Computed values

r2SCAN meta-GGA gives an O vacancy near the interface of HfO2 on GaAs(110) (2.0 Å into the amorphous HfO2 from interface 1, the upper (110) face of GaAs against HfO2, at a site bonded to 3 Hf) (remark: one site in one model; the same calculation in HSE06 missed its lab check) a transition level above valence band of GaAs (+1/0) of 0.33 eV.
r2SCAN meta-GGA predicts that O_i near Al2O3/Ga-terminated GaAs(001) (2.4 Å into the GaAs from interface 2, the lower cation-terminated (001) face of GaAs against Al2O3, bonded to 1 As + 1 Ga at charge 0, bonded to 4 Ga at charge -2) (remark: one site in one model; one charge is only metastable; its depth differs with its charge; the same calculation in HSE06 missed its lab check) has a transition level above valence band of GaAs (0/-1) of 2.38 eV and a transition level above valence band of GaAs (0/-2) of 1.20 eV.